## AgMn(SO4)2 [C2/m, no. 12]
r2SCAN+U results
mean Mn spin magnetic moment including the spin polarization it induces: 4 μ_B

## BiNiF6 [P312, no. 149]
r²SCAN results
mean Ni spin magnetic moment including the spin polarization it induces: 1.21 μ_B

## Nb2Co2In [Cmmm, no. 65]
r²SCAN results
mean Co spin magnetic moment including the spin polarization it induces: 0.82 μ_B

## Y2CoRu [Fm-3m, no. 225]
r²SCAN results
mean Co spin magnetic moment including the spin polarization it induces: 1 μ_B

## BaV2F8 [C2/m, no. 12]
r2SCAN+U results
mean V spin magnetic moment including the spin polarization it induces: 2 μ_B

## Rh2Pt3 [I4/mmm, no. 139]
r²SCAN results
mean Rh spin magnetic moment including the spin polarization it induces: 1.2 μ_B

## Tl2MnF5·H2O [Cmcm, no. 63]
r2SCAN+U+rVV10 results
mean Mn spin magnetic moment including the spin polarization it induces: 4 μ_B

## TiBr2 [P-3m1, no. 164]
r2SCAN+U+rVV10 results
mean Ti spin magnetic moment including the spin polarization it induces: 2 μ_B